Computed values

roquesite (copper indium disulfide), Bi<sub>S</sub> defect, 1/16 substitution / PET-OMat-S (machine-learned potential) / substitutional energy: 2.05 eV
tetragonal Al1 Ti8 [#139], Hf<sub>Ti</sub> defect (next to 2 Al and 10 Ti), 1/24 substitution / r2SCAN+SOC (remark: doubtful: it includes the strain energy of another functional's geometry) / substitutional energy: 0.17 eV